{"compound": "Zn2SiO5", "space_group": "Imm2", "method": "r2SCAN", "mean Bader atomic volume of zinc [Å³]": 11.0, "mean Bader atomic volume of silicon [Å³]": 2.8, "mean Bader atomic volume of oxygen [Å³]": 15.5}
{"compound": "Pt12Ga3Si", "space_group": "P4/mmm", "method": "r2SCAN", "mean Bader atomic volume of platinum [Å³]": 16.3, "mean Bader atomic volume of gallium [Å³]": 10.3, "mean Bader atomic volume of silicon [Å³]": 10.3}
{"compound": "Sn2AgCa", "space_group": "Cmcm", "method": "r2SCAN", "mean Bader atomic volume of calcium [Å³]": 16.4, "mean Bader atomic volume of silver [Å³]": 25.5, "mean Bader atomic volume of tin [Å³]": 32.0}
{"compound": "Pd2NaGe2", "space_group": "I4/mmm", "method": "r2SCAN", "mean Bader atomic volume of sodium [Å³]": 9.2, "mean Bader atomic volume of palladium [Å³]": 21.4, "mean Bader atomic volume of germanium [Å³]": 20.2}